DFT results

Task: estimate the PBEsol on HSE06 geometries result for Au on Si's site next to Sb on Si's site in diamond cubic Si (Fd-3m) (charge 0, spin 1, about C3v symmetry, nucleus: Si with 3 Si at 2.33 to 2.35 Å and 1 Sb at 2.53 Å, 4.17 Å from the atom with the most spin, mean of 3 alike) (remark: the ground state is unsure; the isotropic part lacks core polarization).
Answer: A_iso(²⁹Si) -1.61 MHz and anisotropic ²⁹Si hyperfine constant b (A∥ = a + 2b) -1.13 MHz

Task: estimate the DD-PBE0 on HSE06 geometries result for Be incorporated on the Si sublattice neighboring P incorporated on the Si sublattice (BeSi–PSi) in 4H-silicon carbide (4H polytype, charge 0, spin 1/2, on the hexagonal site of Si and the quasi-cubic site of Si, about C1 symmetry, nucleus: Si with 4 C at 1.86 to 1.90 Å, 1.86 Å from the atom with the most spin, the 3rd highest in isotropic coupling's size of 3 such) (remark: the isotropic part lacks core polarization).
Answer: A_iso(²⁹Si) 22.5 MHz and anisotropic ²⁹Si hyperfine constant b (A∥ = a + 2b) 0.37 MHz